Calculated properties

Compound  System  Functional  Remark  Result
amorphous InGaZnO4 with a low mass density of 5.53 g cm⁻³  hydroxyl's O at interstitial H (charge +1)  LAK with a full core hole on r2SCAN geometries  such values missed their lab check; a learned potential made the glass; some sites aren't minima in HSE06; some sites include a lasting rearrangement of the glass  O K-edge XAS centroid (528–548 eV, 1 eV broadening, calibrated to the measured ZnO peak), averaged over the 4 sites bonded to 1 In and 1 Ga 539.42 eV; normalized first moment of the O K-edge absorption spectrum over 528–548 eV (1 eV broadening, calibrated to the measured ZnO peak, 3-site average for O bound to 1 In, 1 Ga and 1 Zn) 539.54 eV; E_onset(defect) − E_onset(defect-free) for the O K edge of the same atom, averaged over 37 sites 1.78 eV; lowest value over 37 sites of the oxygen K-edge X-ray absorption onset shift, referenced to the same atom without the defect 0.89 eV; defect-induced shift of the O K-edge XAS onset for the same atom (highest of 37 sites) 2.66 eV; SD (1σ) of the shift in O K-edge XANES onset energy over 37 sites 0.40 eV
a-In-Ga-O (cation ratio In:Ga = 3:1)  hydroxyl's O at interstitial H (charge +1)  r2SCAN with a full core hole  such values missed their lab check; a learned potential made the glass; some sites aren't minima in HSE06; some sites include a lasting rearrangement of the glass  spectral center of mass of the oxygen K-edge XAS within 528–548 eV, after 1 eV broadening and alignment to the measured ZnO peak, mean over the 17 oxygen sites 3-fold coordinated by indium 539.19 eV; O K-edge XAS centroid (528–548 eV, 1 eV broadening, calibrated to the measured ZnO peak), averaged over the 3 sites bonded to 1 In and 1 Ga 539.27 eV; E_onset(defect) − E_onset(defect-free) for the O K edge of the same atom, averaged over 33 sites 1.93 eV; lowest value over 33 sites of the oxygen K-edge X-ray absorption onset shift, referenced to the same atom without the defect 1.18 eV; defect-induced shift of the O K-edge XAS onset for the same atom (highest of 33 sites) 2.40 eV; SD (1σ) of the shift in O K-edge XANES onset energy over 33 sites 0.29 eV